AlBAs2 [P-6m2] by LDA -> atomic volume 17.4 Å3/atom
WRuIrPt [Pmm2] by PBE -> ΔEf -0.19 eV per atom
BiSbSeTe2, sheet, lattice parameters set to InSbSeTe2 values by rSCAN (remark: doubtful) -> IP 5.30 eV
BaHfO2 [R3m] by SCAN (remark: doubtful: the gap is so narrow that the bands may be crossed or inverted) -> calculated minimum direct energy gap 0.208 eV
Sr3HfF10 [Pmmm] by SevenNet-0 (machine-learned potential) (remark: without LO-TO splitting) -> ω_max(Γ) 525 1/cm
AuAlTe2 [P3m1] by LDA -> N(E) within ~0.2 eV of EF 0.271 states/eV per atom, mean magnitude of the group velocity on the Fermi surface 3.349 10⁵ m/s
LiAgCl2 [R-3m] by r2SCAN+rVV10 -> ΔEf -1.36 eV per atom
Mn3Cr3O8 [R-3m] by r²SCAN (remark: not the ground state) -> N(E) within ~0.4 eV of EF 0.171 states/eV per atom, spin polarization near EF 99.99 %, highest spin moment of any atom 3.973 μB
Zn2SnO4 [Pbam], -0.5% isotropic strain within the (001) plane by HSE06@PBE -> calculated minimum direct energy gap 3.095 eV
In3P2As [I-4m2] by LDA (remark: doubtful: the gap is so narrow that the bands may be inverted) -> hole conductivity effective mass (directional harmonic mean) 0.055 mₑ
Ca2FeTaO6 [P4/mmm] by PBE (remark: doubtful) -> total magnetic moment per atom 0.31 Bohr magnetons per atom
GeSi2N4 [P21/m] by PBE+D3 -> calculated minimum direct energy gap 3.729 eV
Mo4SSeTe6 [P3m1] by r2SCAN+rVV10 -> cell length a 3.466 angstrom, c-axis lattice parameter 27.67 angstrom, density 7.272 g/cc, average distance from each atom to its closest neighbor 2.645 angstrom, shortest S–X distance (X in the first shell) 2.462 angstrom, longest S–X distance (X = first-shell neighbor) 2.462 angstrom
RbAgO [I4/mmm], initially I-4 by PBE -> calculated band gap 1.41 eV
BaCaTi2O6 [Imm2], (100) plane strained biaxially by +2%, remaining dimensions unchanged by PBEsol -> hole conductivity effective mass (directional harmonic mean) 1.359 mₑ, E_strain 8.573 meV/atom, direction-averaged in-plane stress σip (positive for tension) 5.657 GPa
Ba3Zr2SnO9 [P4/mmm] by MACE-MPA-0 (machine-learned potential) -> minimum optical phonon frequency ω_min at the Γ point (imaginary modes negative) 66.67 1/cm
Ta2O5 [Cmmm], -2% isotropic strain within the (100) plane by PBEsol -> E_strain 17.94 meV/atom, direction-averaged in-plane stress σip (positive for tension) -10.25 GPa
Ca2HfZrO6 [Fm-3m] by PBEsol -> atomic volume 13.6 Å3/atom
CrTeMoO9 [Amm2] by MACE-MPA-0 (machine-learned potential) -> atomic volume 13.8 Å3/atom
MgHgSeTe [R3m] by SevenNet-0 (machine-learned potential) -> ΔEf -0.59 eV per atom
fcc Ru by PBE -> cell length a 3.811 angstrom, density 12.13 g/cc, average distance from each atom to its closest neighbor 2.695 angstrom; vs expt.: Ru (P63/mmc): density 12.45 g/cm³ (wrought metal)
TiVO4 [I41md], (001) plane strained biaxially by +2.25%, remaining dimensions unchanged by MACE-MPA-0 (machine-learned potential) -> E_strain 9.036 meV/atom, direction-averaged in-plane stress σip (positive for tension) 5.919 GPa
Cd2SSe [R-3m], on the lattice of Sn2SSe by PBEsol -> average distance from each atom to its closest neighbor 2.912 angstrom, Cd-site bond length averaged over the 6 nearest neighbours 2.922 angstrom
MnZnPI [Cm], +1.5% isotropic strain within the (010) plane by BLYP -> calculated band gap 0.00 eV